r2SCAN meta-GGA run on Ga₃Ru₄Sc [Pmmm] finished: absorption of a small sphere in water (400 to 700 nm) = 15 μm²/μm³, absorption of a small sphere in water (700 to 1350 nm) = 7.9 μm²/μm³
r2SCAN meta-GGA run on CsCl-type ZnLa [Pm3̄m] finished: absorption of a small sphere in water (400 to 700 nm) = 20 μm²/μm³, absorption of a small sphere in water (700 to 1350 nm) = 4.9 μm²/μm³